Computed values

1. defect complex of an oxygen vacancy and an added fluorine atom near the a-Al2O3/a-SiO2 heterointerface, a-SiO2 side of interface 1, d = 0.5 Å: r2SCAN (remark: one site in one model; a lower state of another sort isn't counted; includes a wider rearrangement of the stack; not checked against measurements) binding energy of F relative to a free F atom (positive if bound), Fermi level at the VBM of amorphous Al2O3 5.71 eV
2. the transition state of the gas-phase ligand exchange Mo(CH2CHCH2)4 + AlH3 → MoH(CH2CHCH2)3 + AlH2(CH2CHCH2), singlet path, step 1 of 2: ωB97X-D3(BJ) abs(ν_imag) 104 cm-1, Hirshfeld charge of the first reactant fragment 0.29 e